{"compound": "clean (110) surface of molybdenum", "system": "O atom (in C5H13O2Si; bonded to C and Si, and to 2 Mo of the surface) of reacted Si(nPr)(OMe)3 (split into C5H13O2Si (on Mo) and CH3O (on Mo)), coverage 0.65 per nm²", "method": "PBEsol ΔSCF on r2SCAN+rVV10 geometries", "remark": "not checked against measurements; other products may be lower", "core-level O 1s binding-energy shift (relative to O bonded to C and Si in gaseous Si(nPr)(OMe)3, after adding the adsorbate-free surface's work function) [eV]": -0.18}
{"compound": "α-quartz O2Si", "space_group": "P3221", "system": "P-vacancy pair (P_Si–V_O), net spin 0 μB at charge +3 and 1 μB at charge +2, in a metastable form at charge +3", "method": "DD-r2SCAN", "remark": "the pair isn't bound at some charges; an unsure charge correction; the carrier changes its orbital on the way; from an extrapolated curve; such barriers missed their lab check, and real ones can be far lower", "classical barrier for electron capture at charge state +3 (configuration-coordinate diagram) [eV]": 1.56}
{"compound": "gas-phase dissociation InMe2(NMe3) → InMe2 + NMe3", "method": "PBE0-D3(BJ)//ωB97X-D3(BJ)", "remark": "not checked against measurements", "bond strength (BDE, 0 K) [eV]": 0.63}
{"compound": "Al0.67Sc0.33N (wurtzite), O content 6.25% of anion sites, compensating cation vacancies 2.08% of cation sites", "system": "stress-free, one quasi-random Al31Sc16N45O3 cell", "method": "LDA", "remark": "not checked against measurements", "lattice parameter a [Å]": 3.246, "c-axis lattice parameter [Å]": 4.925}
{"compound": "H-terminated Si(100)-(2×1) (one H per dimer atom)", "system": "C atom (in C3H9Si; bonded to 3 H and Si; one of 3 alike) of the adsorbed product of the step Si-H* + SiMe3(NMe2) → Si-SiMe3* + HNMe2, coverage 0.85 per nm²", "method": "HSE06 ΔSCF on r2SCAN+rVV10 geometries", "remark": "its lab check passed, but had no case like this; the product may have lower forms", "C 1s binding energy (referenced to the vacuum level of the adsorbate-free surface, calibrated to one measured line) [eV]": 288.68}
{"compound": "CsCl-type ScAl(110) with 16.3 O atoms per nm², deposited at random and annealed", "system": "mean of 2 samples, 128 Å² surface cell", "method": "PBEsol + Boltzmann transport", "remark": "the same calculation in r2SCAN missed its lab check on pure metals; the bare face reconstructs in this cell", "complement of the specularity parameter, 1 - p (0 for specular scattering)": 0.473, "⟨Δρ·d⟩ per surface, average over current directions, thick film [μΩ cm nm]": 17.94, "resistivity size-effect coefficient per surface, Δρ × t, thick-film limit, transport along [001] [μΩ cm nm]": 17.39, "resistivity size-effect coefficient per surface, Δρ × t, thick-film limit, transport along [1-10] [μΩ cm nm]": 18.47}
{"compound": "ZnInGaO4", "space_group": "R3m", "system": "interstitial F, ordered model, charge -1", "method": "HSE06", "remark": "its small supercell probably lowers the symmetry", "interatomic separation r(F-Ga) for the 3 Ga atoms closest to F [Å]": 1.97, "longitudinal force constant Φ_L(F–Ga) for the 3 Ga atoms nearest to F [eV/Å²]": 4.9, "interatomic separation r(F-O) for the 3 O atoms closest to F [Å]": 2.23, "longitudinal force constant Φ_L(F–O) for the 3 O atoms nearest to F [eV/Å²]": 8.7, "distance from F to each of its 4th through 6th closest O neighbors [Å]": 2.42, "radial spring constant between fluorine and the 4th to 6th closest oxygen atoms [eV/Å²]": 4.4}
{"compound": "interstitial H in the near-interface region of the Al2O3/GaN(0001) system", "system": "0.6 Å into the amorphous Al2O3 from interface 1, the Ga face, (0001), of GaN against Al2O3, bonded to 1 O at charge +1, bonded to 1 Al at charge -1, Fermi level at the VBM of GaN, against H2 molecules", "method": "HISS", "remark": "one site in one model; not checked against measurements", "E^f (q = 0) [eV]": 2.82}
{"compound": "Ag-doped Σ3 (112)[1-10] symmetric tilt grain boundary of fcc Cu", "system": "one solute atom per 0.63 nm²", "method": "r2SCAN", "remark": "this method missed its lab check", "E_seg at the most favorable segregation site, relative to a substitutional site in bulk Cu (negative if bound) [eV]": -0.27}
{"compound": "V_O–F complex near the a-Al2O3/a-InGaZnO4 interface", "system": "5.1 Å into the amorphous Al2O3 from interface 1", "method": "HSE06", "remark": "one site in one model; not checked against measurements", "E_b(F) at constant q = +1 (vs. free F atom, E_b > 0 means bound) [eV]": 7.12}
{"compound": "an isolated pair of neutral Br and Sr atoms", "system": "lowest electronic state found, positive if the Sr end is positive", "method": "scalar-relativistic r2SCAN", "permanent dipole moment (PDM) at R = 1.3 Å [D]": -1.75, "permanent dipole moment (PDM) at R = 1.4 Å [D]": -0.64, "permanent dipole moment (PDM) at R = 1.5 Å [D]": 0.31, "permanent dipole moment (PDM) at R = 1.6 Å [D]": 1.18, "permanent dipole moment (PDM) at R = 1.8 Å [D]": 2.09, "permanent dipole moment (PDM) at R = 2 Å [D]": 2.39}
{"compound": "amorphous InGaZnO_x (In/Ga/Zn molar ratio 10/1/1)", "system": "In atom (bonded to 5 O at 2.07 to 2.17 Å) (the higher in coupling of 2 such), defect-free, quenched sample 2", "method": "r2SCAN", "remark": "such values missed their lab check, which had only other elements; a learned potential made the glass", "QCC C_Q for In-115 [MHz]": 245, "quadrupole asymmetry parameter η": 0.64}
{"compound": "Lu3Cu4Si4 (lutetium copper silicide)", "space_group": "Immm", "system": "r2SCAN structure, axes a < b < c", "method": "r2SCAN + SOC", "Sharvin conductance per unit area through the (001) plane [×10¹⁵ S/m²]": 0.193, "Sharvin conductance per unit area through the (100) plane [×10¹⁵ S/m²]": 0.325, "Sharvin conductance per unit area through the (010) plane [×10¹⁵ S/m²]": 0.243, "Sharvin conductance per unit area through the (110) plane [×10¹⁵ S/m²]": 0.323, "Sharvin conductance per unit area through the (101) plane [×10¹⁵ S/m²]": 0.317, "Sharvin conductance per unit area through the (011) plane [×10¹⁵ S/m²]": 0.245}
{"compound": "amorphous WO3 with 4.1 OH/nm² (model of the native oxide on W)", "system": "reaction O-H* + Si(nPr)(OMe)3 → O-Si(nPr)(OMe)2* + MeOH (Si(nPr)(OMe)3 = trimethoxy(propyl)silane), 1.46 nm² cell, gas at 10 Pa", "method": "transition-state theory on r2SCAN+rVV10", "remark": "this method missed its lab check on sticking probabilities; a higher saddle may lie on the way; an upper limit; no saddle was found; one patch of a glass that a learned potential made", "log10 of the reaction probability at 250 °C": 0.0}
{"compound": "the reaction SiH4* → SiH3* + H* on Rh(111) precovered with 1.9 acac per nm²", "system": "1.57 nm² cell, acac: acetylacetonate", "method": "harmonic transition-state theory on r2SCAN+rVV10//rev-vdW-DF2", "remark": "the same calculation in rev-vdW-DF2 missed its lab check on clean surfaces' barriers; any barrier to entering the layer is left out; the saddle is mainly another motion than the bond's breaking; the slab's lower magnetic state isn't used", "log10 of the reactive sticking probability at 300 °C, assuming no blocking by the layer": 0.0}
{"compound": "atomistic model 3 of SiO2 on the (001) surface of silicon", "system": "O atom (bonded to 2 Si at 1.62 to 1.64 Å with an angle of 132°; 5.3 Å from the defect's centre; 1.6 Å into the amorphous SiO2 from the interface) at a regular Si-Si bond with added F (charge 0; spin moment 1 μB; 0.5 Å into the Si from the interface) in a stack", "method": "r2SCAN ΔSCF on HSE06 geometries", "remark": "atoms' shifts narrowly missed their lab check; one small model of the interface; the mean of any spin-split line; the passivant doesn't stay bonded at the defect; the named bond stays whole, and another breaks", "O 1s BE shift vs. the same atom without the defect [eV]": -0.09}